Simulation summary

crystal  system  functional  remark  effective correlation energy U (charge -1) [eV]
missing Si atom near the SiO$_2$/4H-SiC(11$\bar{2}$0) interface  interface 1, 2.3 Å deep in SiC (4H polytype), site with C coordination number 4  TASK  one site in one model; the defect moves or rebonds away from this site; a broken-symmetry spin state; the same calculation in HSE06 missed its lab check  -0.84